NaCrNpO6 (C2/c) was studied in r²SCAN, where its E_form equals -2.35 eV/atom.
Within r²SCAN, orthorhombic Pd4Y5Si6 (Immm) is found to have a colour parameter L* of 74, a redness (a*) of 0.00, a CIELAB b* (+ yellow, − blue) of 0.00 and a C*ab of 0.00.
Within r²SCAN, orthorhombic BiCu5Y12 (Immm) is found to have a net spin moment with SOC of 1.27 μB per formula unit.
Within r²SCAN shifted to the HSE06 gap, monoclinic AcNdK2O4 (P2/m) is found to have a long-wavelength limit of the optical refractive index n∞ of 1.83, an optical permittivity ε_opt of 3.35, a RI at 589 nm of 1.86, a zero-frequency electronic birefringence Δn(0) of 0.084, a Δn at 589 nm of 0.092 and a νd of 36.
orthorhombic MnAgNa2F8 (Cmmm) was studied in r²SCAN+U, where its E_form equals -2.45 eV/atom.
Within r²SCAN+rVV10, monoclinic Ca4SbAsBr2 (P2/m) is found to have an E_form of -1.69 eV/atom.
CaAlGe (Pnma) was studied in r²SCAN, where its average Bader charge of Ca equals 1.33 e, its average Bader charge of Al equals 0.89 e and its average Bader charge of Ge equals -2.22 e.
triclinic Fe3OF5 (P1) was studied in r²SCAN+U, where its energy above the hull (EAH) equals 37 meV atom⁻¹ and its crystallographic density Dx equals 4.35 g/cc.